| Formula | Symmetry | Method | Result |
|---|---|---|---|
| Sr2CaPd4Zn3 | P-4m2 | r²SCAN | plasma frequency 3.79 eV; rms Fermi velocity 5.13 ×10⁵ m/s; resistivity times mean free path 21.2 ×10⁻¹⁶ Ω m²; lowest plasma frequency 3.67 eV; highest plasma frequency 4.01 eV; resistivity times mean free path along best axis 17.9 ×10⁻¹⁶ Ω m² |
| Pd3SbP | P21/c | r²SCAN | states at Fermi level with spin-orbit coupling 0.31 per eV per atom |
| RhIrGa2 | Fm-3m | r²SCAN | bulk modulus 228 GPa |
| NaAu3Ge | Pa-3 | r²SCAN | states at the Fermi level 0.11 per eV per atom |